First-principles data

According to HISS, a tin-on-aluminum substitution (Sn$_\text{Al}$) in Sr$_3$NiAl$_3$Ge$_2$ (P$\bar{6}$2m) (5.56% Sn-doped) has a DOS within ~0.4 eV of E$_F$ of 0.296 states/eV per atom.